Within HSE06+BSE, FrLi$_2$AgS$_2$ (space group C2/m) is found to have a binding energy of the lowest Q = 0 exciton of 0.934 eV, an optical reflectivity at a wavelength of 589 nm of 13.24 % and an index of refraction n for 589 nm light of 2.144.

The (010) face of silicon carbide (SiC) (space group Amm2) (film thickness 6.3 Å) was studied in PBEsol+D3 (remark: doubtful: it includes the strain energy of another functional's geometry), where its surface energy equals 2.82 J/m2. As measured, SiC (phase not stated) has a mean surface energy of 2.8 J/m² (ceramic).

NiAlNO (space group P4/nmm) was studied in DFT (PBEsol), where its a-axis length equals 3.545 angstrom, its c-axis lattice parameter equals 6.634 angstrom, its density equals 4.608 g cm⁻³, its mean nearest-neighbour distance equals 1.871 angstrom and its min. internuclear distance equals 1.816 angstrom.

Within r2SCAN meta-GGA, a W substitutional on Cr (8-fold site) in Mo$_4$Cr$_3$ (space group I4/mmm) (1 of 15 replaced) is found to have a density of electronic states g(E) within roughly 0.4 eV on either side of the Fermi level of 0.717 states/eV per atom.

PtCu$_8$ (space group I4/mmm) was studied in HSE06 hybrid DFT (remark: doubtful: it includes the strain energy of another functional's geometry), where its heat of formation equals -0.08 eV per atom.

A neutral Sn-on-Rh antisite in RhPtPdSn (space group Pmmm) (32-atom cell) was studied in r2SCAN meta-GGA, where its average displacement of first-nearest-neighbor atoms away from the defect site equals 0.025 angstrom and its maximum host-atom displacement equals 0.182 angstrom.

Within HSE06 hybrid DFT, the neutral Cu interstitial in Ag$_2$HgSiSe$_2$Te$_2$ (space group C2) (32-atom supercell) is found to have a theoretical maximum bandgap in the neighbourhood of the Fermi energy of 0.722 eV and a theoretical energy separation between the highest filled and lowest empty states of 0.000 eV.

A Cd substitutional on Al (site 2 of 2) in Sc$_3$Ga$_3$Al$_2$N$_8$ (space group Cmm2) (1 of 4 replaced) was studied in r2SCAN meta-GGA, where its a-axis length equals 6.552 angstrom, its unit-cell edge length b equals 6.595 angstrom, its c-axis lattice parameter equals 9.294 angstrom, its mean dopant–neighbour distance over the 4 closest atoms equals 2.215 angstrom and its lattice volume change on a per-atom basis equals 2.701 %.